Simulation summary

Calculations on SbO2 [Fm-3m] with DFT (PBE) (remark: doubtful: it includes the strain energy of another functional's geometry) yield a relative energy vs. the C2/c polymorph of 250.2 meV per atom.

With PET-OMAD-S+D3(BJ) (machine-learned potential), we obtain for In<sub>2</sub>PN [P3m1, no. 156] (at 3 GPa) a cell volume per atom of 19 Å3/atom.